DFT results

Task: estimate the r2SCAN meta-GGA result for TaNbMo8 (Cmmm) (-1% biaxial strain in the (001) plane).
Answer: cell volume per atom 16 Å3/atom